Computed values

- hexagonal NbWTe4 [P-6m2, no. 187], neutral point defect Te(Nb), calculated in a cell of 24 atoms: rev-vdW-DF2 mean outward shift of the defect site's first shell of neighbours 0.274 Å, largest shift of a host atom 0.613 Å
- Ti2ZnSi [Pmmm]: PET-OMat-S (machine-learned potential) shear modulus (Hill average) 44.79 GPa, Young's modulus (Hill average) 119.9 GPa, Poisson's ratio (Hill average) 0.339, longitudinal speed of sound in a polycrystal 5.917 km/s, transverse speed of sound in a polycrystal 2.922 km/s, elastic Debye temperature 396.2 K
- rhombohedral Ga2NAs(11-20) surface [R3m, no. 160], d_slab = 5.4 Å: PBEsol mean distance to the nearest neighbour 2.043 Å, distance between the film's outermost nuclei 4.534 Å, shortest distance between two atoms 1.872 Å
- Si, neutral point defect Vac(Si), 32-atom cell, μi = μi(pure element): r2SCAN (remark: doubtful: it includes the strain energy of another functional's geometry) formation energy 4.1 eV; vs lab value: Si (Fd-3m): vacancy formation energy 3.95 eV (single crystal, from unified metal diffusion and crystal growth defect data)